When (2,4-dimethylpentadienyl)(ethylcyclopentadienyl)ruthenium adsorbed on bare Mo(110) (0.89 intact molecules per nm²) is calculated with rev-vdW-DF2 (remark: partly dissociated, with a bond stretched by over 18%), the shortest Ru(adsorbate)-Mo(surface) bond length is 2.64 Å.